Calculated properties

[r²SCAN+rVV10] bare W(110), P atom (bonded to 3 H, and to W of the surface) of intact adsorbed PH3, coverage 0.88 per nm² (remark: at best metastable, as a reacted form is lower): shortest P–H bond = 1.41 angstrom, d_max(P–H) = 1.42 angstrom, P–W(surf) bond length = 2.47 angstrom, vertical distance above the highest heavy atom of the adsorbate-free surface = 2.5 angstrom